{"compound": "Zr3Pt4P4", "space_group": "I-42m", "method": "GGA-PBEsol", "elastic constant C13 [GPa]": 113.3, "elastic constant C33 [GPa]": 166.5, "elastic constant C44 [GPa]": 51.63, "polycrystalline Poisson's ratio ν (Hill average)": 0.365, "longitudinal wave velocity of the polycrystalline aggregate [km s⁻¹]": 4.450, "polycrystalline transverse sound velocity [km s⁻¹]": 2.054}
{"compound": "Co", "space_group": "P4132", "system": "-3% biaxial strain in the (110) plane", "method": "GGA-PBEsol", "remark": "doubtful", "total energy per atom referenced to zero strain [meV per atom]": 26.05}
{"compound": "MnAu2In", "space_group": "#47", "method": "WC", "magnetization M [μB/atom]": 0.00}
{"compound": "Fe8Ag", "space_group": "#139", "method": "r²SCAN", "mass per unit volume [g cm⁻³]": 8.206, "mean nearest-neighbour distance [Å]": 2.456, "lattice parameter a [Å]": 8.679, "lattice parameter c [Å]": 2.980, "average distance from the Ag site to its 8 nearest neighbors [Å]": 2.615}
{"compound": "Ni2Pd2SbAs", "space_group": "#99", "method": "HISS", "DOS within ~0.2 eV of EF [states/eV per atom]": 0.504}
{"compound": "Ti4WIn3", "space_group": "#123", "method": "MS-B86bl", "calculated bandgap [eV]": 0.00}
{"compound": "Co5Fe2", "space_group": "#12", "method": "PBEsol+DMFT", "calculated bandgap [eV]": 0.00}
{"compound": "Ca2OS", "space_group": "#122", "method": "GGA-PBEsol", "calculated bandgap [eV]": 3.09}